Calculated properties

Within PET-MAD-S 1.6 (machine-learned potential), Cd substituting for Si in A15 Nb3Si (Pm-3n) (1 in 8) is found to have a substitution energy E_sub of 2.4 eV.
Within r2SCAN, the point defect Ta_Nb in Mg3Nb6O11 (P-3m1, no. 164) (1 out of 12) is found to have a substitution energy E_sub of 0.0 eV.
Within PET-OMat-S (machine-learned potential), the point defect Y_Np in NpCuPO (P4/nmm, no. 129) (1 out of 8) is found to have a substitution energy E_sub of -1.2 eV.
Within SevenNet-0 (machine-learned potential), the point defect As_Se (site 4 of 4) in TaW3S4Se4 (Cm, no. 8) (1 out of 8) (remark: doubtful: it includes the strain energy of another functional's geometry) is found to have a substitution energy E_sub of 0.9 eV.
The point defect Ga_Cd in Cs2Cd2AsBi (P4mm, no. 99) (1 out of 8) was studied in vdW-DF2 (remark: doubtful: it includes the strain energy of another functional's geometry), where its substitution energy E_sub equals 0.1 eV.
The point defect Hf_Ta in TaMnRh6 (P4/mmm, no. 123) (1 out of 4) was studied in r2SCAN, where its substitution energy E_sub equals -0.4 eV.
The point defect In_Pd (13-fold site) in La2Rh2Pd4B (P4/mmm, no. 123) (1 out of 16) was studied in PET-OMat-S (machine-learned potential), where its substitution energy E_sub equals 1.2 eV.
The point defect Au_Ga in HfCuGaAl (Pmmm, no. 47) (1 out of 8) was studied in SevenNet-l3i5 (machine-learned potential), where its substitution energy E_sub equals 0.1 eV.